Computed values

formula; case; theory; remark; In 1s XPS binding energy shift (initial-state approximation) referenced to the mean of all In sites in the defect-free film [eV]; initial-state In 1s core-level binding energy shift relative to the same atom in the defect-free structure [eV]
amorphous phase of In-Ga-Zn-O with 3:1:1 cation stoichiometry; "In atom (bonded to 6 O; 3.36 Å from the defect) at an O vacancy holding two H (charge +2; as one H on metal and a hydroxyl; the missing O was bonded to 1 In and 2 Ga; nearest metals Ga at 1.9 Å, Ga at 2.2 Å, In at 2.8 Å, In at 3.4 Å and In at 3.5 Å)"; r2SCAN; "not checked against measurements; a learned potential made the glass; without the cell's charged background, about 0.2 eV higher per unit of positive charge; with the core hole its sign may differ"; 0.14; 0.18
In-Zn-O in the amorphous phase (In:Zn at. ratio 2:1); "In atom (bonded to 5 O; 3.74 Å from the defect) at an O vacancy (charge 0; the missing O was bonded to 3 In and 1 Zn; nearest metals In at 1.6 Å, Zn at 1.8 Å, In at 2.0 Å, In at 2.9 Å and In at 3.7 Å)"; r2SCAN; "not checked against measurements; a learned potential made the glass; includes a lasting rearrangement of the glass; with the core hole its sign may differ"; 0.50; 0.59
amorphous phase of In-Ga-Zn-O with 1:4:1 cation stoichiometry; "In atom (bonded to 5 O; 3.48 Å from the defect) at interstitial H (charge -1; as a hydroxyl; nearest metals Zn at 2.3 Å, Ga at 2.3 Å, In at 2.5 Å, Ga at 2.8 Å and Ga at 3.0 Å)"; r2SCAN; "not checked against measurements; a learned potential made the glass; metals trap two of the electrons, and in HSE06 such forms are almost never as stable as charge +1; without the cell's charged background, about 0.2 eV higher per unit of positive charge; with the core hole its sign may differ"; -0.13; -0.13
amorphous form of InGaZnO4; "In atom (bonded to 5 O; to 6 O without the defect; 2.55 Å from the defect) at an O vacancy with one H 2.4 Å away (charge -1; as H on metal; the missing O was bonded to 3 In and 1 Ga; the metals nearest to the vacant site are Ga at 1.4 Å, In at 1.9 Å, In at 2.1 Å, In at 2.5 Å and Ga at 3.4 Å)"; r2SCAN; "not checked against measurements; a learned potential made the glass; it may ionize in a larger cell; metals trap two of the electrons, and in HSE06 such forms are almost never as stable as charge +1; without the cell's charged background, about 0.2 eV higher per unit of positive charge; with the core hole its sign may differ"; 0.48; 0.07
amorphous phase of In-Ga-Zn-O with 2:1:2 cation stoichiometry; "In atom (bonded to 6 O; to 5 O without the defect; 3.65 Å from the defect) at an O vacancy (charge +2; the missing O was bonded to 1 In and 3 Zn; nearest metals Zn at 1.9 Å, Zn at 2.4 Å, Zn at 2.4 Å, In at 2.6 Å and Zn at 3.1 Å)"; r2SCAN; "not checked against measurements; a learned potential made the glass; without the cell's charged background, about 0.2 eV higher per unit of positive charge; with the core hole its sign may differ"; 0.16; 0.06
In-Ga-O in the amorphous phase (In:Ga at. ratio 2:1); "In atom (bonded to 6 O; 2.75 Å from the defect) at interstitial H (charge +1; as a hydroxyl; nearest metals In at 2.6 Å, In at 2.6 Å, In at 2.8 Å, Ga at 2.8 Å and Ga at 3.0 Å)"; r2SCAN; "not checked against measurements; a learned potential made the glass; without the cell's charged background, about 0.2 eV higher per unit of positive charge; with the core hole its sign may differ"; -0.12; 0.09
amorphous In-Ga-Zn oxide (In:Ga:Zn = 1:2:1); "In atom (bonded to 4 O; to 6 O without the defect; 3.38 Å from the defect) at an O vacancy holding one H (charge +1; as H on metal; the missing O was bonded to 1 In and 2 Ga; nearest metals Ga at 1.8 Å, Ga at 2.2 Å, In at 3.3 Å, In at 3.4 Å and Ga at 3.5 Å)"; r2SCAN; "not checked against measurements; a learned potential made the glass; without the cell's charged background, about 0.2 eV higher per unit of positive charge; with the core hole its sign may differ"; 0.57; 0.56
amorphous form of In2O3; "In atom (bonded to 6 O; 2.89 Å from the defect) at interstitial H (charge -1; as a hydroxyl; nearest metals In at 2.6 Å, In at 2.7 Å, In at 2.7 Å, In at 2.9 Å and In at 2.9 Å)"; r2SCAN; "not checked against measurements; a learned potential made the glass; metals trap two of the electrons, and in HSE06 such forms are almost never as stable as charge +1; includes a lasting rearrangement of the glass; without the cell's charged background, about 0.2 eV higher per unit of positive charge; with the core hole its sign may differ"; 0.01; -0.11
amorphous In-Ga oxide (In:Ga = 3:1); "In atom (bonded to 4 O and 1 H; to 5 O without the defect; 1.97 Å from the defect) at an O vacancy holding one H (charge -1; as H on metal; the missing O was bonded to 3 In and 1 Ga; nearest metals In at 2.1 Å, In at 2.2 Å, Ga at 2.5 Å, In at 2.7 Å and In at 3.6 Å)"; r2SCAN; "not checked against measurements; a learned potential made the glass; it may ionize in a larger cell; metals trap two of the electrons, and in HSE06 such forms are almost never as stable as charge +1; without the cell's charged background, about 0.2 eV higher per unit of positive charge; with the core hole its sign may differ"; 0.05; 0.32
amorphous phase of In-Ga-Zn-O with 4:1:1 cation stoichiometry; "In atom (bonded to 5 O; 2.48 Å from the defect) at interstitial H (charge -1; as H on metal; nearest metals Ga at 1.6 Å, Zn at 1.8 Å, In at 2.5 Å, Zn at 2.7 Å and Ga at 3.1 Å)"; r2SCAN; "not checked against measurements; a learned potential made the glass; usually not the lowest form at this charge; includes a lasting rearrangement of the glass; without the cell's charged background, about 0.2 eV higher per unit of positive charge; with the core hole its sign may differ"; 0.45; 0.09
amorphous phase of In-Ga-Zn-O with 2:3:1 cation stoichiometry; "In atom (bonded to 6 O; 3.77 Å from the defect) at an O vacancy (charge 0; the missing O was bonded to 2 In, 1 Ga and 1 Zn; nearest metals Zn at 1.4 Å, In at 1.8 Å, In at 2.3 Å, Ga at 2.7 Å and Ga at 3.8 Å)"; r2SCAN; "not checked against measurements; a learned potential made the glass; with the core hole its sign may differ"; -0.18; 0.04
amorphous In-Zn oxide (In:Zn = 5:1); "In atom (bonded to 5 O; to 6 O without the defect; 2.80 Å from the defect) at an O vacancy holding one H (charge -1; as H on metal; the missing O was bonded to 4 In; nearest metals In at 1.9 Å, In at 2.0 Å, In at 2.3 Å, In at 2.9 Å and Zn at 3.7 Å)"; r2SCAN; "not checked against measurements; a learned potential made the glass; it may ionize in a larger cell; metals trap two of the electrons, and in HSE06 such forms are almost never as stable as charge +1; without the cell's charged background, about 0.2 eV higher per unit of positive charge; with the core hole its sign may differ"; -0.12; -0.03
amorphous In-Zn oxide (In:Zn = 1:3); "In atom (bonded to 6 O; to 5 O without the defect; 3.42 Å from the defect) at an O vacancy holding two H (charge +2; as one H on metal and a hydroxyl; the missing O was bonded to 4 Zn; nearest metals Zn at 1.9 Å, Zn at 1.9 Å, Zn at 2.1 Å, Zn at 3.2 Å and Zn at 3.4 Å)"; r2SCAN; "not checked against measurements; a learned potential made the glass; without the cell's charged background, about 0.2 eV higher per unit of positive charge; with the core hole its sign may differ"; 0.24; -0.05
amorphous phase of In-Ga-Zn-O with 2:1:3 cation stoichiometry; "In atom (bonded to 5 O; to 6 O without the defect; 2.28 Å from the defect) at an O vacancy with one H 2.6 Å away (charge -1; as H on metal; the missing O was bonded to 3 In and 1 Zn; the metals nearest to the vacant site are In at 1.8 Å, Zn at 2.3 Å, In at 2.3 Å, In at 2.6 Å and Zn at 2.8 Å)"; r2SCAN; "not checked against measurements; a learned potential made the glass; it may ionize in a larger cell; metals trap two of the electrons, and in HSE06 such forms are almost never as stable as charge +1; without the cell's charged background, about 0.2 eV higher per unit of positive charge; with the core hole its sign may differ"; -0.20; 0.21
In-Zn-O in the amorphous phase (In:Zn at. ratio 1:2); "In atom (bonded to 5 O; 3.19 Å from the defect) at interstitial H (charge -1; as a hydroxyl; nearest metals Zn at 2.5 Å, Zn at 2.7 Å, In at 2.8 Å, Zn at 2.8 Å and In at 3.1 Å)"; r2SCAN; "not checked against measurements; a learned potential made the glass; it may ionize in a larger cell; metals trap two of the electrons, and in HSE06 such forms are almost never as stable as charge +1; includes a lasting rearrangement of the glass; without the cell's charged background, about 0.2 eV higher per unit of positive charge; with the core hole its sign may differ"; 0.09; -0.42
amorphous phase of In-Ga-Zn-O with 5:1:6 cation stoichiometry; "In atom (neighbours O at 2.11, 2.16, 2.17 and 2.21 Å; H at 1.77 Å; nearest metal Zn at 2.98 Å; 1.77 Å from the defect) at an O vacancy holding two H (charge 0; as two H on metals; the missing O was bonded to 1 In and 2 Zn; nearest metals Zn at 1.9 Å, In at 2.1 Å, Zn at 2.1 Å, Zn at 2.8 Å and Zn at 3.0 Å)"; r2SCAN; "not checked against measurements; a learned potential made the glass; includes a lasting rearrangement of the glass; with the core hole its sign may differ"; 0.10; 0.20
In-Ga-O in the amorphous phase (In:Ga at. ratio 1:1); "In atom (bonded to 6 O; 3.60 Å from the defect) at an O vacancy (charge +2; the missing O was bonded to 2 In and 1 Ga; nearest metals In at 2.3 Å, In at 2.4 Å, Ga at 3.3 Å, In at 3.4 Å and In at 3.6 Å)"; r2SCAN; "not checked against measurements; a learned potential made the glass; without the cell's charged background, about 0.2 eV higher per unit of positive charge; with the core hole its sign may differ"; 0.17; -0.04
amorphous phase of In-Ga-Zn-O with 10:1:1 cation stoichiometry; "In atom (bonded to 6 O; 3.60 Å from the defect) at an O vacancy (charge +2; the missing O was bonded to 4 In; nearest metals In at 2.3 Å, In at 2.5 Å, In at 2.5 Å, In at 3.1 Å and In at 3.6 Å)"; r2SCAN; "not checked against measurements; a learned potential made the glass; without the cell's charged background, about 0.2 eV higher per unit of positive charge; with the core hole its sign may differ"; -0.14; 0.14
amorphous phase of In-Ga-Zn-O with 3:2:1 cation stoichiometry; "In atom (bonded to 5 O; 3.21 Å from the defect) at an O vacancy holding one H (charge +1; as H on metal; the missing O was bonded to 3 In; nearest metals In at 2.0 Å, In at 2.5 Å, In at 3.2 Å, In at 3.3 Å and Ga at 3.5 Å)"; r2SCAN; "not checked against measurements; a learned potential made the glass; without the cell's charged background, about 0.2 eV higher per unit of positive charge; with the core hole its sign may differ"; 0.12; -0.06
amorphous In-Ga-Zn oxide (In:Ga:Zn = 2:1:1); "In atom (bonded to 6 O; 3.47 Å from the defect) at an O vacancy holding two H (charge 0; as two H on metals; the missing O was bonded to 1 In, 2 Ga and 1 Zn; nearest metals Ga at 1.7 Å, Zn at 1.8 Å, In at 2.2 Å, Ga at 3.1 Å and In at 3.7 Å)"; r2SCAN; "not checked against measurements; a learned potential made the glass; with the core hole its sign may differ"; -0.24; -0.41
amorphous phase of In-Ga-Zn-O with 5:1:3 cation stoichiometry; "In atom (bonded to 5 O; to 6 O without the defect; 2.93 Å from the defect) at interstitial H (charge -1; as H on metal; nearest metals In at 1.8 Å, In at 2.0 Å, Zn at 2.5 Å, Zn at 2.7 Å and In at 2.9 Å)"; r2SCAN; "not checked against measurements; a learned potential made the glass; usually not the lowest form at this charge; without the cell's charged background, about 0.2 eV higher per unit of positive charge; with the core hole its sign may differ"; 0.01; -0.23
amorphous phase of In-Ga-Zn-O with 1:3:2 cation stoichiometry; "In atom (bonded to 4 O; to 5 O without the defect; 2.35 Å from the defect) at an O vacancy holding one H (charge +1; as H on metal; the missing O was bonded to 2 In, 1 Ga and 1 Zn; nearest metals In at 2.0 Å, Zn at 2.1 Å, In at 2.4 Å, Ga at 3.0 Å and Ga at 3.3 Å)"; r2SCAN; "not checked against measurements; a learned potential made the glass; without the cell's charged background, about 0.2 eV higher per unit of positive charge; with the core hole its sign may differ"; 0.16; 0.41
In-Zn-O in the amorphous phase (In:Zn at. ratio 1:5); "In atom (bonded to 6 O; 3.47 Å from the defect) at an O vacancy (charge +2; the missing O was bonded to 4 Zn; nearest metals Zn at 2.0 Å, Zn at 2.1 Å, Zn at 2.3 Å, Zn at 2.5 Å and Zn at 3.3 Å)"; r2SCAN; "not checked against measurements; a learned potential made the glass; includes a lasting rearrangement of the glass; without the cell's charged background, about 0.2 eV higher per unit of positive charge; with the core hole its sign may differ"; -0.37; 0.16
amorphous In-Ga oxide (In:Ga = 1:2); "In atom (with a share of the trapped electrons; neighbours O at 2.19, 2.20 and 2.46 Å; nearest metal In at 3.01 Å; 2.85 Å from the defect) at interstitial H (charge -1; as a hydroxyl; nearest metals Ga at 2.5 Å, Ga at 2.6 Å, In at 2.9 Å, In at 3.1 Å and Ga at 3.3 Å)"; r2SCAN; "not checked against measurements; a learned potential made the glass; it may ionize in a larger cell; metals trap two of the electrons, and in HSE06 such forms are almost never as stable as charge +1; without the cell's charged background, about 0.2 eV higher per unit of positive charge; with the core hole its sign may differ"; 0.16; -0.30